Calculated properties

compound, symmetry, system, functional, calculated band gap [eV]
monoclinic Cd2Hg2Se3S, Pm, on the lattice of Mg2Hg2Se3S, Hartree-Fock, 6.84